Task: estimate the HSE06 result for a freestanding sheet of ordered W$_{0.5}$Mo$_{0.5}$S$_2$.
Answer: calculated widest gap near the Fermi level 2.287 eV and calculated gap between filled and empty levels 2.287 eV

Q: What does r2SCAN give for substitutional phosphorus on the selenium site (P$_{Se}$) in Cu$_3$SSe$_2$ (Cmcm) (1 in 12)?
A: The density of states within about 0.4 eV of the Fermi level is 0.365 states/eV per atom.

Q: What does rVV10 give for a sheet of 1T-HfS2 (P-3m1) (1 layer)?
A: The formation energy is -1.6 eV per atom.

Q: What does r2SCAN give for Cr$_3$P (I$\bar{4}$) (remark: doubtful)?
A: The density of states within about 0.4 eV of the Fermi level is 0.886 states/eV per atom.

Q: What does PBE give for a neutral arsenic-site vacancy (V$_{As}$) (site 3 of 3) in In$_6$N$_2$As$_3$Sb (P3m1) (36-atom cell, from the pure elements) (remark: doubtful: it includes the strain energy of another functional's geometry)?
A: The formation energy is 0.4 eV.

Task: estimate the r2SCAN+SOC result for Hf$_2$Ti$_2$NbN$_5$ (R3m) (remark: doubtful: it includes the strain energy of another functional's geometry).
Answer: formation energy -1.7 eV per atom

Q: What does PBE give for the (110) surface of LiF (lithium fluoride) (21.3 Å film) (remark: doubtful: it includes the strain energy of another functional's geometry)?
A: The surface energy is 0.7 J/m².
Measurements on LiF (Fm-3m) find a surface energy of 0.34 J/m² (experimental).

Q: What does HSE06@PBE give for theta-alumina(100) (22.9 Å film)?
A: The ionization energy is 8.1 eV.